Computed values

Lu2ZnSi2 (Immm) | MACE-MPA-0 (machine-learned potential) | formation energy per atom -0.62 eV atom⁻¹
rhenium oxytetrafluoride (C2/c) | HSE | magnetization M 0.17 μB/atom
Pb4Si7C (Pm) | PET-OMAD-S (machine-learned potential) | formation energy per atom 0.35 eV atom⁻¹
MoWSSe3 (C2/m) | GFN1-xTB (tight binding) | harmonic mean of the directional hole effective masses 1.487 m0
Cd2Pb3Te5 (R-3m) | HSE | formation energy per atom -0.43 eV atom⁻¹
Cd8AuAg3Ti4 (I4/mmm), lattice fixed to that of Ti4Ag3AuZn8 | GGA-PBEsol | calculated electronic band gap 0.00 eV
BaSrAg2Au2Sn2Se8 (P2), +1% biaxial strain in the (001) plane | r²SCAN | average volume per atom 28.7 A^3/atom
IrRuMoO6 (P-3m1), pressure: 2 GPa | r²SCAN | average volume per atom 9.7 A^3/atom
FeNi3 (I4/mmm), lattice fixed to that of Ni3Sn | OFR2 | density of states N(E) averaged over approximately EF ± 0.2 eV 1.074 states/eV per atom | avg. Fermi velocity vF 2.375 10⁵ m/s | degree of spin polarisation around EF -68.04 % | maximum atom-resolved spin moment 3.058 Bohr magnetons; vs experiment: unstrained FeNi3 (Cu3Au type, Pm-3m): ordered moment = 2.99 μB (for Fe, ordered state)
Fe4TiHf (P-3m1) | SCAN+rVV10 (remark: doubtful: it includes the strain energy of another functional's geometry) | formation energy per atom -0.28 eV atom⁻¹
PtCs4O4 (C2/m), under biaxial strain of -1.5% in the (001) plane | r²SCAN | density of states N(E) averaged over approximately EF ± 0.2 eV 1.169 states/eV per atom | strain energy 2.560 meV per atom | mean in-plane stress (negative in compression) -1.113 GPa
manganese(III) fluoride (Pm-3m), in the ferromagnetic phase | GGA-PBEsol | density of states N(E) averaged over approximately EF ± 0.4 eV 0.140 states/eV per atom | degree of spin polarisation around EF 99.85 % | maximum atom-resolved spin moment 3.669 Bohr magnetons; vs experiment: MnF3 (monoclinic, C2/c): ordered moment = 4 μB (for Mn, 4.2 K)
Sn2TiZrSe2 (P4mm), pressure: 4 GPa | GGA-PBEsol | average volume per atom 19.8 A^3/atom
C4H20B4Cl2N2O6 (P-1), pressure: 1 GPa | revM06 | calculated Eg^dir 7.362 eV
dhcp aluminum, under biaxial strain of +0.75% in the (0001) plane | r²SCAN | density of states N(E) averaged over approximately EF ± 0.2 eV 0.360 states/eV per atom | avg. Fermi velocity vF 13.59 10⁵ m/s | strain energy 1.215 meV per atom | mean in-plane stress (negative in compression) 1.568 GPa
potassium tetratitanate (C2/m) | r²SCAN (remark: doubtful) | harmonic mean of the directional hole effective masses 5.038 m0
AlFe5Ti6 (Immm) | r²SCAN | density of states N(E) averaged over approximately EF ± 0.4 eV 0.709 states/eV per atom
SrAsP2 (P-1) | GGA-PBEsol (remark: doubtful: the gap is so narrow that the bands may be inverted) | harmonic mean of the directional hole effective masses 0.363 m0
In6K (Pm-3m) | r2SCAN+D3(BJ) | density of states N(E) averaged over approximately EF ± 0.2 eV 0.405 states/eV per atom
Ga6Ba5 (P-6m2), lattice fixed to that of Ba5Al6 | PET-OMat-S (machine-learned potential) | G_Hill 11.50 GPa | Young's modulus (Voigt–Reuss–Hill average) 29.01 GPa | elastic modulus C11 36.90 GPa | elastic modulus C12 10.28 GPa | elastic modulus C13 13.07 GPa | elastic modulus C33 35.46 GPa
Sc3TaCo4 (P4/mmm), +1% biaxial strain in the (001) plane | MACE-MPA-0 (machine-learned potential) | average volume per atom 15.2 A^3/atom
RhV7 (Im-3m) | DFT-LDA | bulk modulus B 227 GPa
Ba3Mg2Cu2Bi4 (P-3m1), -1% biaxial strain in the (0001) plane | r²SCAN | strain component in the direction normal to (0001) 0.670 %
Al8Ni2Rh3AgIr2 (Amm2) | optB88-vdW (remark: doubtful: it includes the strain energy of another functional's geometry) | formation energy per atom -0.74 eV atom⁻¹